Computed values

With optB88-vdW//rev-vdW-DF2, we obtain for the reaction CH3C(O)CHC(CH2)O* → CH3CCHC(CH2)O* + O* on Ni/Si-terminated NiSi(111) (remark: the same calculation in rev-vdW-DF2 missed its lab check; the barrier may be far too high, as the path may not begin at the reactant's lowest pose) a forward activation barrier from the adsorbed reactant of 0.73 eV.
Calculations on a single F-for-O substitution in an amorphous oxide with cation composition In:Ga:Zn = 5:1:6 (nearest neighbors of the original O atom: Zn (2.02 Å), In (2.14 Å), Zn (2.24 Å), In (2.36 Å), E_F = E_C, vs. ½F2 and ½O2) with HSE06 (relaxed in HSE06) (remark: a learned potential made the glass; not checked against measurements; one site in one model; the ion has left its site, so it's more like an interstitial near a neutral vacancy) yield an E_form, charge state -1 of -0.01 eV.